Simulation summary

r2SCAN+rVV10 gives Hg17Te2 (space group P-3m1) an E_f of 0.02 eV atom⁻¹.
r2SCAN+D4 gives BiCd2Br2 (space group P2_1/c) a net magnetic moment μ of 0.00 μ_B/atom.
r2SCAN+rVV10 predicts that RbBa3Hf3O8F3 (space group P4/nmm) has a net magnetic moment μ of 0.00 μ_B/atom.
HSE06 predicts that Ba15AgW7ReO40 (space group Cm) has a calculated electronic band gap of 3.32 eV.
a learned potential, on slabs that it relaxed and DFT didn't predicts that Mg2Hf (space group P-3m1) (face: (0 0 1)) has a ⟨γ⟩_Wulff (MLIP-relaxed slabs, not DFT-relaxed) of 1.09 J/m2, an area fraction of the dominant facet family in the Wulff shape (MLIP-relaxed slabs, no DFT relaxation) of 35 %, a Wulff shape flatness (MLIP-relaxed slabs, no DFT relaxation) of 1.12, an elongation of the Wulff polyhedron based on surface slabs relaxed by a machine-learned force field instead of DFT of 1, an equilibrium morphology sphericity (slabs optimised by ML potential, not by DFT) of 0.94 and an area fraction of {001} facets in the Wulff shape (MLIP-relaxed slabs, no DFT relaxation) of 21 %.
LDA against the same mixture relaxed again gives CuMg4O5 (space group Pnnm) (compare: mixture) a LDA energy relative to the mixture of competing phases of 46 meV per atom.
r2SCAN+rVV10 predicts that RaCN2 (space group I4/mcm) has a cell volume per atom of 17.3 Å³ per atom.
r2SCAN predicts that a (0 1 0)-oriented ZrGa2-type TiAl2 surface has a surface energy σ of 1.89 J/m2.